Calculated properties

compound & symmetry & case & method & remark & result & measured \\
\hline
orthorhombic TaNb$_{2}$Au$_{6}$Ga$_{3}$ & Cmmm & - & r2SCAN+SOC & - & formation energy -0.12 eV per atom & - \\
Lu2PdAg & P4/mmm & +1.5% uniaxial strain along [110] & LDA & doubtful & density of states within about 0.2 eV of the Fermi level 0.580 states/eV per atom; mean Fermi velocity 6.452 10⁵ m/s & - \\
Ba2LaTaO6 & C2/m & -2% biaxial strain in the (001) plane & r²SCAN & - & static dielectric constant 32.2 & unstrained Ba(La0.5Ta0.5)O3 (alloy): static permittivity = 27.1 (ceramic, at 8.7 GHz) \\
HfZrSnS6 & Cm & -1% biaxial strain in the (001) plane & GW (G0W0@r2SCAN) & - & calculated smallest direct gap 2.334 eV & - \\
trigonal Hf$_{3}$VAl$_{2}$C$_{2}$ & P3m1 & - & HSE12 & - & volume 15.3 Å³ per atom & - \\
monoclinic Zr$_{2}$HfNbSe$_{8}$ & C2/m & - & optPBE-vdW & - & density of states within about 0.4 eV of the Fermi level 0.365 states/eV per atom & - \\
orthorhombic TaWRu$_{4}$ & Cmmm & - & r²SCAN & - & elastic Debye temperature 334.9 K & - \\
tetragonal VRh & P4/mmm & - & HSE12 & - & density of states within about 0.2 eV of the Fermi level 0.692 states/eV per atom; mean Fermi velocity 6.675 10⁵ m/s & - \\